Simulation summary

MgZn3Se4 (space group P-43m), Ir substitutional on Zn (Ir_Zn), an ordered alloy / DFT-r2SCAN / Bader charge on Ir for defect charge state q = +2: 0.32 e / Bader charge on Ir for defect charge state q = +1: 0.30 e / Bader charge on Ir for defect charge state q = 0: 0.26 e / Bader charge on Ir for defect charge state q = -1: -0.01 e
Zn4SeS3 (space group P-43m), Ir on Zn's site, an ordered alloy / DFT-r2SCAN / Bader charge on Ir for defect charge state q = +2: 0.55 e / Bader charge on Ir for defect charge state q = 0: 0.41 e / Bader charge on Ir for defect charge state q = -1: 0.16 e / Bader charge on Ir for defect charge state q = -2: -0.12 e